| Formula | System | Theory | Remark | Result |
|---|---|---|---|---|
| gas-phase adduct of Sn(CH3)2F2 with HF preceding protonolysis to Sn(CH3)F3 and CH4 | S = 0 | PW6B95-D3(BJ)//ωB97X-D3(BJ) | not checked against measurements | 298 K enthalpy referenced to the isolated reactants -37.0 kJ mol⁻¹ |
| the reaction NH3* + Cl* → NH2* + HCl* on Al-terminated NiAl(100) | - | harmonic transition-state theory on optB88-vdW//rev-vdW-DF2 | the same calculation in rev-vdW-DF2 missed its lab check on barriers; a lower minimum lies just before the saddle; a reactant or product has no intact minimum | log10 of the forward rate constant in s⁻¹ at 200 °C, per site at unit coverages -5.3; log10 of the forward rate constant in s⁻¹ at 300 °C, per site at unit coverages -2.3; log10 of the forward rate constant in s⁻¹ at 400 °C, per site at unit coverages -0.1 |
| wurtzite GaN | N self-interstitial paired with H in an interstitial position, spin state with total moment 1 μB for defect charge +1 and 0 μB for defect charge 0 | HISS | - | mass-weighted lattice relaxation ΔQ between the +1 and 0 charge states 2.04 amu^½ Å; maximum displacement of any atom between the q = +1 and q = 0 geometries 0.25 Å |
| amorphous In-Ga-Zn-O (In:Ga:Zn = 2:3:1) | O atom (bonded to 1 In and 2 Ga; 3.98 Å from the defect) at an O vacancy (charge 0; the missing O was bonded to 2 In and 2 Ga; nearest metals Ga at 1.6 Å, In at 2.0 Å, In at 2.2 Å, Ga at 2.2 Å and Zn at 3.5 Å) | LAK on r2SCAN geometries | such values missed their lab check; a learned potential made the glass | ¹⁷O quadrupole coupling C_Q (eQV_zz/h) 4.39 MHz |
| fluorinated monoclinic HfO2(-111), with 18.3 F per nm² | C atom (bonded to 2 C and F; one of 2 alike) of intact adsorbed hexafluorobutadiene, coverage 0.76 per nm² | r2SCAN on r2SCAN+rVV10 geometries | the surface is metastable, as it has a lower form | Bader charge on C in the ground state 0.90 e; QTAIM charge of C in the presence of the core hole, including the hole's charge -0.51 e; Bader electrons gained by the adsorbate upon core-hole creation (overestimates the charge transfer) 0.04; highest minus lowest initial-state C 1s core-level shift (CLS) among like atoms 0.20 eV |
| decomposition of CHC* into C2* and H* over Si/Ti-terminated TiSi2(131) in the C54 phase (lattice constants ordered a < b < c) | - | harmonic transition-state theory on optB88-vdW//rev-vdW-DF2 | the same calculation in rev-vdW-DF2 missed its lab check on barriers | log₁₀ of the forward rate constant kf (s⁻¹) at 200 °C 3.7; log₁₀ of the forward rate constant kf (s⁻¹) at 300 °C 5.3; log₁₀ of the forward rate constant kf (s⁻¹) at 400 °C 6.5; base-10 logarithm of the per-site reverse rate constant in s⁻¹ at 300 °C and unit coverages 6.2 |
| zincblende SiC | C vacancy paired with a substitutional B impurity at the C site, 3C polytype, charge 0, spin 1/2, about Cs symmetry, nucleus: Si with 3 C at 1.86 to 1.91 Å, 3.19 Å from the atom with the most spin, mean of 2 alike | PBEsol on HSE06 geometries | not a gapped ground state in this method | ∫(ρ↑ − ρ↓) dV over the atom's Voronoi cell 0.075 electrons |
| m-ZrO2 | substitutional Ru impurity at the Zr site, charge +1, spin 3/2, about C1 symmetry, nucleus: Zr with 7 O at 2.05 to 2.33 Å, 3.37 Å from the atom with the most spin | PBEsol on HSE06 geometries | hardly checked against measurements for such a metal; the isotropic part lacks core polarization | b(⁹¹Zr) (axial hf coupling, A∥ = a + 2b) -0.74 MHz |
| gaseous Ru(allyl)2(CO)2 | name: bis(allyl)dicarbonylruthenium | binary-encounter-Bethe (BEB) theory on G0W0 levels//ωB97X-D3(BJ) | not checked against measurements | electron-impact ionization rate constant (Maxwellian EEDF, Te = 2 eV) 1.1e-15 m³/s; electron-impact ionization rate constant (Maxwellian EEDF, Te = 3 eV) 7.6e-15 m³/s; electron-impact ionization rate constant (Maxwellian EEDF, Te = 5 eV) 4.3e-14 m³/s; electron-impact ionization rate constant (Maxwellian EEDF, Te = 10 eV) 2.1e-13 m³/s |
| dimerized 2×1 (100) surface of Si0.5Ge0.5 with one hydrogen atom chemisorbed on each dimer atom | band of the Si-H stretch of SiH bonded to three Ge (one mode per cell) at the reacting site before the step Si-H* + Hf(NEtMe)4 → Si-Hf(NEtMe)3* + HNEtMe, 1.2 nm² per periodic cell | PBEsol | one random arrangement of the alloy | harmonic vibrational frequency 2095 cm⁻¹ |
| formation of CH2OH* and H* from CH3OH* on the Rh(211) slab with Cp preadsorbed at a surface density of 1.7 nm⁻² | slab cell with a surface area of 1.78 nm² | RPBE//rev-vdW-DF2 | the search may have missed a lower arrangement of the layer | intrinsic activation energy of the surface step, from the adsorbed reactant 0.67 eV; ETS − E(separately adsorbed products) 0.94 eV |
| a free-standing (101) film of 6 cation layers cut from tetragonal (P42/nmc) ZrO2 | indexed on a 3.6 × 3.6 × 5.2 Å cell, bare, doped with 2 Nd for Zr and 1 O vacancy per 45 Å² cell, dopants in the outermost cation layer | r2SCAN+rVV10 | not checked against measurements | mean doping-induced bond-vector change in cation layer 1 from the dopant-side face 0.42 Å; mean doping-induced bond-vector change in cation layer 2 from the dopant-side face 0.43 Å; mean doping-induced bond-vector change in cation layer 3 from the dopant-side face 0.10 Å; mean doping-induced bond-vector change in cation layer 4 from the dopant-side face 0.03 Å; mean doping-induced bond-vector change in cation layer 5 from the dopant-side face 0.02 Å; mean doping-induced bond-vector change in cation layer 6 from the dopant-side face 0.03 Å |